We ran r2SCAN+SOC on substitutional Sn on the Ge site (Sn_Ge) in La5Rh2Ge (space group Fmmm, orthorhombic) (1 in 4) (remark: doubtful: it includes the strain energy of another functional's geometry) and found that its ΔE_sub is -0.1 eV.

We ran PET-OMat-S+D3(BJ) (machine-learned potential) on Cl substituting for Se (6-fold site) in rhombohedral Bi2Se3 (space group R-3m) (1 in 21) and found that its ΔE_sub is -0.8 eV.

When Cd substituting for Al (next to 8 Al, 2 Sc and 2 Ti) in ScTiAl6 (space group P4/mmm) (1 in 24) is calculated with r2SCAN-L (remark: doubtful: it includes the strain energy of another functional's geometry), the ΔE_sub is 0.6 eV.

We ran DFT (r2SCAN) on substitutional Ti on the Mo site (Ti_Mo) in MoCoNi2Si5 (space group I-4m2, tetragonal) (1 in 5) and found that its ΔE_sub is -1.8 eV.

When substitutional Rh on the Cu site (Rh_Cu) in β-CuCNS (space group P63mc, hexagonal) (1 in 8) is calculated with PET-OMat-S (machine-learned potential), the ΔE_sub is 1.6 eV.

We ran DFT (r2SCAN) on substitutional S on the Sb site (S_Sb) in Al6P5Sb (space group C2, monoclinic) (1 in 4) (remark: doubtful) and found that its ΔE_sub is -1.1 eV.

When P substituting for Te (site 2 of 2) in Pt2SSe2Te (space group Pm) (1 in 4) is calculated with r2SCAN+D3(BJ), the ΔE_sub is 0.2 eV.

We ran PET-MAD-S 1.6 (machine-learned potential) on Pb substituting for In (12-fold site) in BaPt4In6 (space group P-6m2) (1 in 18) and found that its ΔE_sub is 0.5 eV.

We ran r2SCAN+D3(BJ) on C substituting for N (site 1 of 4) in Sn3Ge2SiN8 (space group R3m) (1 in 32) and found that its ΔE_sub is 3.5 eV.

We ran MS0 on substitutional W on the Nb site (W_Nb) (14-fold site) in Ti2Nb5Mo (space group I4/mmm, tetragonal) (1 in 20) (remark: doubtful: it includes the strain energy of another functional's geometry) and found that its ΔE_sub is 0.0 eV.

We ran DFT (r2SCAN) on substitutional Li on the Cu site (Li_Cu) in Zr5CuSb3 (space group P63/mcm, hexagonal) (1 in 4) and found that its ΔE_sub is 0.9 eV.

When substitutional Br on the Se site (Br_Se) (site 1 of 4) in 4H-niobium(IV) selenide (1 in 24) is calculated with TM (remark: doubtful: it includes the strain energy of another functional's geometry), the ΔE_sub is -0.6 eV.

We ran DFT (r2SCAN) on substitutional Au on the Cu site (Au_Cu) (site 2 of 2) in Cu3Sn (space group I4/mmm, tetragonal) (1 in 24) and found that its ΔE_sub is 0.0 eV.

When substitutional Gd on the Sr site (Gd_Sr) in antiferrodistortive strontium titanium oxide (1 in 8) is calculated with MACE-MPA-0 (machine-learned potential), the ΔE_sub is -0.8 eV.

When substitutional Cu on the Ge site (Cu_Ge) in Hf2Ge (space group I4/mcm, tetragonal) (1 in 8) is calculated with vdW-DF3-opt1 (remark: doubtful: it includes the strain energy of another functional's geometry), the ΔE_sub is 1.9 eV.

When substitutional S on the Te site (S_Te) (4-fold site) in Sc3Te4 (space group Pbam, orthorhombic) (1 in 16) is calculated with BLYP (remark: doubtful: it includes the strain energy of another functional's geometry), the ΔE_sub is -1.0 eV.

We ran r2SCAN-L on substitutional Co on the Mo site (Co_Mo) in ε-molybdic oxide (1 in 8) (remark: doubtful: it includes the strain energy of another functional's geometry) and found that its ΔE_sub is 7.3 eV.

We ran DFT (r2SCAN) on substitutional S on the Se site (S_Se) (next to 6 Ge) in Sn2Ge5Se2Te5 (space group Cm, monoclinic) (1 in 6) and found that its ΔE_sub is 0.0 eV.

When substitutional Bi on the Ge site (Bi_Ge) in Cu7Ge (space group Fm-3m, cubic) (1 in 4) is calculated with hybrid DFT (HSE06) (remark: doubtful: it includes the strain energy of another functional's geometry), the ΔE_sub is 1.1 eV.

We ran LAK on substitutional Ag on the Ta site (Ag_Ta) in Ca2Ta2O7 (calcium pyrotantalate) (space group Fd-3m, cubic) (1 in 8) (remark: doubtful: it includes the strain energy of another functional's geometry) and found that its ΔE_sub is 13.2 eV.

When substitutional P on the Te site (P_Te) in CsLaTe2 (space group R-3m, rhombohedral) (1 in 14) is calculated with r2SCAN+D3(BJ)-ATM, the ΔE_sub is 2.6 eV.

When substitutional Co on the Pt site (Co_Pt) in PtNi5Ga2 (space group I4/mmm, tetragonal) (1 in 4) is calculated with DFT (r2SCAN), the ΔE_sub is 0.7 eV.

We ran DFT (r2SCAN) on substitutional B on the C site (B_C) in AlNbCN (space group P3m1, trigonal) (1 in 9) and found that its ΔE_sub is 0.9 eV.

When substitutional Mn on the Sc site (Mn_Sc) in AlB2-type scandium diboride (1 in 8) is calculated with MACE-MPA-0 (machine-learned potential), the ΔE_sub is 1.6 eV.

We ran r2SCAN+SOC on substitutional Zn on the Ga site (Zn_Ga) (site 1 of 3) in Ca3Ga5 (space group P21/m, monoclinic) (1 in 20) (remark: doubtful: it includes the strain energy of another functional's geometry) and found that its ΔE_sub is 0.6 eV.

When In substituting for Zn in SrZn2P2 (space group P-3m1) (1 in 12) is calculated with DFT (r2SCAN), the ΔE_sub is 1.3 eV.

When substitutional Cr on the Zn site (Cr_Zn) in Cu2ZnSiS4 (CZSiS) (space group Pmn21, orthorhombic) (1 in 4) is calculated with DFT (r2SCAN), the ΔE_sub is 0.7 eV.

When substitutional Tl on the In site (Tl_In) (next to 8 In, 2 La and 2 Y) in LaYIn6 (space group P4/mmm, tetragonal) (1 in 24) is calculated with DFT (LDA) (remark: doubtful: it includes the strain energy of another functional's geometry), the ΔE_sub is 0.2 eV.

When substitutional Al on the Si site (Al_Si) (site 4 of 7) in GeSi7C7Sn (space group P3m1, trigonal) (1 in 21) is calculated with r2SCAN-L (remark: doubtful: it includes the strain energy of another functional's geometry), the ΔE_sub is -1.8 eV.

We ran DFT (r2SCAN) on substitutional Ta on the Ti site (Ta_Ti) (site 1 of 2) in Ti3GeO8 (space group P-4m2, tetragonal) (1 in 12) and found that its ΔE_sub is 1.0 eV.

When Cu substituting for Si in Fe5Si3 (space group P63/mcm) (1 in 12) is calculated with DFT-PBEsol, the ΔE_sub is 2.4 eV.

When substitutional Bi on the Se site (Bi_Se) (site 9 of 9) in Ta4MoSSe9 (space group Cm, monoclinic) (1 in 27) is calculated with optB86b-vdW (remark: doubtful: it includes the strain energy of another functional's geometry), the ΔE_sub is 2.0 eV.